formula & space group & system & method & ε$_{s}$ & lab value \\
\hline
Ga$_{2}$InSc$_{3}$N$_{6}$ & P3m1, trigonal & biaxial ε$_{∥}$ = -3.6%, (0001) plane & DFT-r2SCAN & 34.5 & - \\
LiNO₂ & No. 44 & - & DFT-PBEsol & 11.0 & - \\
HfO2 & Pca21 & +1.6% uniaxial strain along [010] & DFT-PBEsol & 22.0 & HfO2 (orthorhombic ferroelectric, Pca21): static permittivity 30 (approximate value, polycrystalline film) \\
Ta2O5 & Pmmn & - & DFT-PBEsol & 101.7 & Ta2O5 (phase not stated): static permittivity 25 (bulk material) \\